{"formula": "gallium antimonide (GaSb)", "sg": "F-43m, cubic", "case": "under a constant hydrostatic pressure of 4 GPa, in tension along [100], other stresses relaxed, stress and strain counted from the hydrostatic state", "xc": "DFT (r2SCAN)", "shortest Ga–Sb bond length at peak stress among bonds present in the unstrained crystal [Å]": 2.74, "maximum Ga–Sb bond length at peak stress (bonds as defined in the unstrained crystal) [Å]": 2.74}